Computed values

Within HISS, MgBe2Se3 in Cmc21 is found to have a band gap calculated with HISS of 4.78 eV and a calculated difference between the lowest direct and fundamental band gaps (E_dir − Eg) in HISS of 0.07 eV. ordered CdTe0.75S0.25 in #160 was studied in HISS, where its band gap calculated with HISS equals 1.37 eV and its calculated difference between the lowest direct and fundamental band gaps (E_dir − Eg) in HISS equals 0.00 eV. Within HISS, CuZn2InSe4 in #121 is found to have a band gap calculated with HISS of 1.87 eV and a calculated difference between the lowest direct and fundamental band gaps (E_dir − Eg) in HISS of 0.00 eV. Sc2TeO6 in P321 was studied in HISS, where its band gap calculated with HISS equals 5.89 eV and its calculated difference between the lowest direct and fundamental band gaps (E_dir − Eg) in HISS equals 0.10 eV.